Computed values

crystal	space group	case	functional	result
Hf4ZrSTe9	-	atomically thin sheet	DFT (r2SCAN)	work function φ 4.9 eV
Nb2MoRu	Fm-3m	Fe substituting for Mo, 1 in 8	MACE-MPA-0 (machine-learned potential)	ΔE_sub 0.5 eV